Within WC, a Ni_Co center (site 3 of 3) in Fe2Co3Pd (#156) (16.7% Ni-doped) is found to have a density of states within about 0.4 eV of the Fermi level of 1.224 states/eV per atom, a spin polarisation near the Fermi level of -35.71 %, a net spin moment of the cell of 19.26 μB and a largest spin moment on one atom of 2.610 μB.
Mg6MnGa2(10-10) (#189) (t_film = 6.9 Å) was studied in DFT-LDA (remark: not the ground state), where its density of states within about 0.2 eV of the Fermi level equals 0.759 states/eV per atom, its spin polarisation near the Fermi level equals -40.72 % and its largest spin moment on one atom equals 3.535 μB.
A neutral V_Cu center in CaCuIn4 (#11) (24-atom simulation cell, with respect to the elemental phases) was studied in r²SCAN, where its defect formation energy equals 0.29 eV.
RbNbI2Cl4 (#2) was studied in GGA-PBEsol (remark: doubtful), where its mean electron mass equals 1.60 electron masses.
Within PET-MAD-S 1.6 (machine-learned potential), LaY2Lu3N6 (#12) is found to have an energy of formation of -1.96 eV per atom.
Within GGA-PBEsol, V3PdN (#166) is found to have a density of states within about 0.4 eV of the Fermi level of 0.978 states/eV per atom.
Within GGA-PBEsol, a Zn_Cu center in CsCu3O2 (#164) (1 of 18 replaced) is found to have a net spin moment of the cell of 1 μB and a largest spin moment on one atom of 0.156 μB.
Sc7Co2Se2(010) (#44) (t_film = 20.7 Å) was studied in DFT-LDA, where its work function equals 3.96 eV.
A neutral Zr vacancy (12-fold site) in Zr4O (Pm-3m) (40-atom cell) was studied in GGA-PBEsol, where its density of states within about 0.4 eV of the Fermi level equals 0.875 states/eV per atom.
Within HSE, RhBiS2 (#166) is found to have a density of states within about 0.4 eV of the Fermi level of 0.122 states/eV per atom.
HfSn2S4Se2 (#12) was studied in HSE12s, where its mean electron mass equals 0.77 electron masses.
Within r²SCAN, Li4Tl2Al2Se5S3 (#1) (remark: doubtful: it includes the strain energy of another functional's geometry) is found to have an energy of mixing from Li2TlAlSe4 and Li2TlAlS4 in the I-4 structure of 3.488 meV/atom.
Within r²SCAN, an O_F center (6-fold site) in CsNa2F3 (#71) (1 of 15 replaced) is found to have a net spin moment of the cell of 1 μB and a largest spin moment on one atom of 0.900 μB.
Within TM, a Cd_Ca center (14-fold site) in Ca5MgGa2 (#69) (1 of 20 replaced) (remark: doubtful: it includes the strain energy of another functional's geometry) is found to have a substitution energy of 0.18 eV.
RhPt4(10-11) (#166) (t_film = 9.5 Å) was studied in r²SCAN, where its density of states within about 0.2 eV of the Fermi level equals 1.745 states/eV per atom.
Within HSE, a neutral Sr_i center in SrSe2 (#15) (24-atom supercell, Se-rich conditions) (remark: doubtful: it includes the strain energy of another functional's geometry) is found to have a defect formation energy of 3.90 eV.